{"compound": "Ag4Cd2Ge2SSeTe6", "space_group": "Pm, no. 6", "method": "r2SCAN+D3(BJ)", "remark": "doubtful: it includes the strain energy of another functional's geometry", "energy of mixing from Ag2CdGeSeTe3 and Ag2CdGeSTe3 in the Ama2 structure [meV/atom]": -0.616}